Calculated properties

PET-MAD-S 1.6 (machine-learned potential) predicts that ordered Ta0.5Nb0.5Pd in Pccm (2/2 superlattice) has a formation energy of -0.36 eV per atom.